Compound; Symmetry; System; measured; Theory; Remark; Result
InP; -; -; hole mass 0.64 m_e (density-of-states); PBEsol; -; reciprocal of the direction-averaged inverse hole effective mass 0.111 m₀
SnGa₈GeO₁₆; P1̄, #2; (010)-plane biaxial strain: -3%; -; PBEsol; doubtful; reciprocal of the direction-averaged inverse hole effective mass 3.047 m₀
α-Si3N4; P31c; +2.4% biaxial strain in the (0001) plane, other dimensions held; -; GFN1-xTB (tight binding); doubtful; reciprocal of the direction-averaged inverse hole effective mass 2.595 m₀
33R-SiC; R3m, #160; uniaxial strain ε = +3% along [112̄0]; unstrained SiC (4H, P63mc): hole mass 1 m_e (300 K); PBEsol; -; "reciprocal of the direction-averaged inverse hole effective mass 0.691 m₀; strain energy per atom 12.69 meV/atom; uniaxial stress (tension positive) 12.89 GPa"
Pb4S2SeTe; Pm; +2.25% biaxial strain in the (100) plane, other dimensions held; -; r2SCAN+rVV10; -; "reciprocal of the direction-averaged inverse hole effective mass 0.309 m₀; strain energy per atom 8.335 meV/atom; mean in-plane stress σ∥ (positive = tensile) 1.930 GPa"
AgBr; Cmcm, #63; keeping the InBr lattice; unstrained AgBr (Fm-3m): hole mass 1.1 m_e (polaron mass, cyclotron resonance); r²SCAN; doubtful; reciprocal of the direction-averaged inverse hole effective mass 1.296 m₀
NbLiS₃; R3c, #161; -; -; r²SCAN; -; reciprocal of the direction-averaged inverse hole effective mass 0.821 m₀
Mo₄SeTe₇; P3m1, #156; -; -; rev-vdW-DF2; -; reciprocal of the direction-averaged inverse hole effective mass 1.604 m₀